Computed values

rock-salt terbium monosulfide / r2SCAN / one-dimensional r.m.s. amplitude of vibration of terbium atoms at 298 K: 0.084 angstrom / one-dimensional r.m.s. amplitude of vibration of sulfur atoms at 298 K: 0.078 angstrom
Dy2CdS4 (Fd-3m) / r²SCAN+rVV10 / one-dimensional r.m.s. amplitude of vibration of dysprosium atoms at 298 K: 0.100 angstrom / one-dimensional r.m.s. amplitude of vibration of cadmium atoms at 298 K: 0.109 angstrom / one-dimensional r.m.s. amplitude of vibration of sulfur atoms at 298 K: 0.100 angstrom
phosgenite-type lead carbonate bromide / r2SCAN / one-dimensional r.m.s. amplitude of vibration of lead atoms at 298 K: 0.155 angstrom / one-dimensional r.m.s. amplitude of vibration of carbon atoms at 298 K: 0.110 angstrom / one-dimensional r.m.s. amplitude of vibration of oxygen atoms at 298 K: 0.137 angstrom / one-dimensional r.m.s. amplitude of vibration of bromine atoms at 298 K: 0.149 angstrom
LaPdSn (P-62m) / r2SCAN / one-dimensional r.m.s. amplitude of vibration of lanthanum atoms at 298 K: 0.086 angstrom / one-dimensional r.m.s. amplitude of vibration of palladium atoms at 298 K: 0.101 angstrom / one-dimensional r.m.s. amplitude of vibration of tin atoms at 298 K: 0.086 angstrom
Ba2YAg5Se6 (C2/m) / r²SCAN+rVV10 / one-dimensional r.m.s. amplitude of vibration of silver atoms at 298 K: 0.157 angstrom / one-dimensional r.m.s. amplitude of vibration of barium atoms at 298 K: 0.111 angstrom / one-dimensional r.m.s. amplitude of vibration of yttrium atoms at 298 K: 0.099 angstrom / one-dimensional r.m.s. amplitude of vibration of selenium atoms at 298 K: 0.108 angstrom
HfGeSe (P4/nmm) / r2SCAN / one-dimensional r.m.s. amplitude of vibration of hafnium atoms at 298 K: 0.063 angstrom / one-dimensional r.m.s. amplitude of vibration of germanium atoms at 298 K: 0.067 angstrom / one-dimensional r.m.s. amplitude of vibration of selenium atoms at 298 K: 0.067 angstrom
Ag3VSe4 (P-43m) / r²SCAN+rVV10 / one-dimensional r.m.s. amplitude of vibration of silver atoms at 298 K: 0.200 angstrom / one-dimensional r.m.s. amplitude of vibration of vanadium atoms at 298 K: 0.126 angstrom / one-dimensional r.m.s. amplitude of vibration of selenium atoms at 298 K: 0.164 angstrom
CdRhF6 (R-3) / r2SCAN / one-dimensional r.m.s. amplitude of vibration of cadmium atoms at 298 K: 0.131 angstrom / one-dimensional r.m.s. amplitude of vibration of rhodium atoms at 298 K: 0.107 angstrom / one-dimensional r.m.s. amplitude of vibration of fluorine atoms at 298 K: 0.152 angstrom
ZrRuIrGa (F-43m) / r2SCAN / one-dimensional r.m.s. amplitude of vibration of zirconium atoms at 298 K: 0.056 angstrom / one-dimensional r.m.s. amplitude of vibration of ruthenium atoms at 298 K: 0.058 angstrom / one-dimensional r.m.s. amplitude of vibration of iridium atoms at 298 K: 0.057 angstrom / one-dimensional r.m.s. amplitude of vibration of gallium atoms at 298 K: 0.069 angstrom
wurtz-stannite AgCd2GaS4 / r2SCAN / one-dimensional r.m.s. amplitude of vibration of silver atoms at 298 K: 0.171 angstrom / one-dimensional r.m.s. amplitude of vibration of cadmium atoms at 298 K: 0.134 angstrom / one-dimensional r.m.s. amplitude of vibration of gallium atoms at 298 K: 0.108 angstrom / one-dimensional r.m.s. amplitude of vibration of sulfur atoms at 298 K: 0.117 angstrom
orthorhombic calcium zirconium trioxide (Pnma) / r2SCAN / one-dimensional r.m.s. amplitude of vibration of calcium atoms at 298 K: 0.086 angstrom / one-dimensional r.m.s. amplitude of vibration of zirconium atoms at 298 K: 0.059 angstrom / one-dimensional r.m.s. amplitude of vibration of oxygen atoms at 298 K: 0.085 angstrom
LaAsP4 (P21/m) / r2SCAN / one-dimensional r.m.s. amplitude of vibration of lanthanum atoms at 298 K: 0.093 angstrom / one-dimensional r.m.s. amplitude of vibration of arsenic atoms at 298 K: 0.103 angstrom / one-dimensional r.m.s. amplitude of vibration of phosphorus atoms at 298 K: 0.099 angstrom
OsSbS (P2_1/c) / r2SCAN / one-dimensional r.m.s. amplitude of vibration of osmium atoms at 298 K: 0.049 angstrom / one-dimensional r.m.s. amplitude of vibration of antimony atoms at 298 K: 0.057 angstrom / one-dimensional r.m.s. amplitude of vibration of sulfur atoms at 298 K: 0.059 angstrom
Cu2P7 (C2/m) / r2SCAN / one-dimensional r.m.s. amplitude of vibration of copper atoms at 298 K: 0.091 angstrom / one-dimensional r.m.s. amplitude of vibration of phosphorus atoms at 298 K: 0.078 angstrom
Ni2GaSbO6 (R3) / r²SCAN+U / one-dimensional r.m.s. amplitude of vibration of nickel atoms at 298 K: 0.062 angstrom / one-dimensional r.m.s. amplitude of vibration of gallium atoms at 298 K: 0.061 angstrom / one-dimensional r.m.s. amplitude of vibration of antimony atoms at 298 K: 0.051 angstrom / one-dimensional r.m.s. amplitude of vibration of oxygen atoms at 298 K: 0.067 angstrom
Sr3SiO5 (strontium oxyorthosilicate) (P4/ncc) / r2SCAN / one-dimensional r.m.s. amplitude of vibration of strontium atoms at 298 K: 0.087 angstrom / one-dimensional r.m.s. amplitude of vibration of silicon atoms at 298 K: 0.070 angstrom / one-dimensional r.m.s. amplitude of vibration of oxygen atoms at 298 K: 0.104 angstrom
CaRh3B2 (P6/mmm) / r2SCAN / one-dimensional r.m.s. amplitude of vibration of calcium atoms at 298 K: 0.093 angstrom / one-dimensional r.m.s. amplitude of vibration of rhodium atoms at 298 K: 0.060 angstrom / one-dimensional r.m.s. amplitude of vibration of boron atoms at 298 K: 0.073 angstrom
FeP2O7 (P2_1/m) / r²SCAN+U / one-dimensional r.m.s. amplitude of vibration of iron atoms at 298 K: 0.091 angstrom / one-dimensional r.m.s. amplitude of vibration of phosphorus atoms at 298 K: 0.086 angstrom / one-dimensional r.m.s. amplitude of vibration of oxygen atoms at 298 K: 0.128 angstrom
Ba2AgSb (Fm-3m) / r²SCAN+rVV10 / one-dimensional r.m.s. amplitude of vibration of barium atoms at 298 K: 0.126 angstrom / one-dimensional r.m.s. amplitude of vibration of silver atoms at 298 K: 0.176 angstrom / one-dimensional r.m.s. amplitude of vibration of antimony atoms at 298 K: 0.117 angstrom
HfS2 (hafnium(IV) sulfide) (Fd-3m) / r2SCAN / one-dimensional r.m.s. amplitude of vibration of hafnium atoms at 298 K: 0.092 angstrom / one-dimensional r.m.s. amplitude of vibration of sulfur atoms at 298 K: 0.088 angstrom
URuGa (P-62m) / r2SCAN / one-dimensional r.m.s. amplitude of vibration of uranium atoms at 298 K: 0.085 angstrom / one-dimensional r.m.s. amplitude of vibration of ruthenium atoms at 298 K: 0.113 angstrom / one-dimensional r.m.s. amplitude of vibration of gallium atoms at 298 K: 0.089 angstrom
GaS (gallium monosulfide) (R3m) / r²SCAN+rVV10 / one-dimensional r.m.s. amplitude of vibration of gallium atoms at 298 K: 0.100 angstrom / one-dimensional r.m.s. amplitude of vibration of sulfur atoms at 298 K: 0.098 angstrom
rhombohedral lanthanum oxide fluoride (R-3m) / r2SCAN / one-dimensional r.m.s. amplitude of vibration of lanthanum atoms at 298 K: 0.067 angstrom / one-dimensional r.m.s. amplitude of vibration of oxygen atoms at 298 K: 0.083 angstrom / one-dimensional r.m.s. amplitude of vibration of fluorine atoms at 298 K: 0.095 angstrom
BaSi(BO3)2 (R-3) / r2SCAN / one-dimensional r.m.s. amplitude of vibration of barium atoms at 298 K: 0.085 angstrom / one-dimensional r.m.s. amplitude of vibration of silicon atoms at 298 K: 0.065 angstrom / one-dimensional r.m.s. amplitude of vibration of boron atoms at 298 K: 0.069 angstrom / one-dimensional r.m.s. amplitude of vibration of oxygen atoms at 298 K: 0.083 angstrom
La13Gd3O24 (C2) / r2SCAN / one-dimensional r.m.s. amplitude of vibration of lanthanum atoms at 298 K: 0.072 angstrom / one-dimensional r.m.s. amplitude of vibration of gadolinium atoms at 298 K: 0.068 angstrom / one-dimensional r.m.s. amplitude of vibration of oxygen atoms at 298 K: 0.088 angstrom
SrMgCr(PO4)2 (P-1) / r²SCAN+U / one-dimensional r.m.s. amplitude of vibration of strontium atoms at 298 K: 0.090 angstrom / one-dimensional r.m.s. amplitude of vibration of magnesium atoms at 298 K: 0.092 angstrom / one-dimensional r.m.s. amplitude of vibration of chromium atoms at 298 K: 0.076 angstrom / one-dimensional r.m.s. amplitude of vibration of phosphorus atoms at 298 K: 0.069 angstrom / one-dimensional r.m.s. amplitude of vibration of oxygen atoms at 298 K: 0.092 angstrom
Sr6Te5Se (C2/m) / r²SCAN+rVV10 / one-dimensional r.m.s. amplitude of vibration of strontium atoms at 298 K: 0.109 angstrom / one-dimensional r.m.s. amplitude of vibration of tellurium atoms at 298 K: 0.104 angstrom / one-dimensional r.m.s. amplitude of vibration of selenium atoms at 298 K: 0.106 angstrom
Ba3LaRhO6 (R-3c) / r2SCAN / one-dimensional r.m.s. amplitude of vibration of barium atoms at 298 K: 0.082 angstrom / one-dimensional r.m.s. amplitude of vibration of lanthanum atoms at 298 K: 0.072 angstrom / one-dimensional r.m.s. amplitude of vibration of rhodium atoms at 298 K: 0.063 angstrom / one-dimensional r.m.s. amplitude of vibration of oxygen atoms at 298 K: 0.089 angstrom
Li2CrCl4 (C2/m) / r²SCAN+U / one-dimensional r.m.s. amplitude of vibration of lithium atoms at 298 K: 0.202 angstrom / one-dimensional r.m.s. amplitude of vibration of chromium atoms at 298 K: 0.123 angstrom / one-dimensional r.m.s. amplitude of vibration of chlorine atoms at 298 K: 0.131 angstrom
Cd3BeTe4 (P-43m) / r²SCAN+rVV10 / one-dimensional r.m.s. amplitude of vibration of cadmium atoms at 298 K: 0.142 angstrom / one-dimensional r.m.s. amplitude of vibration of beryllium atoms at 298 K: 0.129 angstrom / one-dimensional r.m.s. amplitude of vibration of tellurium atoms at 298 K: 0.120 angstrom
Ca3MgSe4 (P4/mmm) / r²SCAN+rVV10 / one-dimensional r.m.s. amplitude of vibration of calcium atoms at 298 K: 0.093 angstrom / one-dimensional r.m.s. amplitude of vibration of magnesium atoms at 298 K: 0.161 angstrom / one-dimensional r.m.s. amplitude of vibration of selenium atoms at 298 K: 0.095 angstrom
KSmPdO3 (C2/m) / r2SCAN / one-dimensional r.m.s. amplitude of vibration of potassium atoms at 298 K: 0.111 angstrom / one-dimensional r.m.s. amplitude of vibration of samarium atoms at 298 K: 0.077 angstrom / one-dimensional r.m.s. amplitude of vibration of palladium atoms at 298 K: 0.068 angstrom / one-dimensional r.m.s. amplitude of vibration of oxygen atoms at 298 K: 0.092 angstrom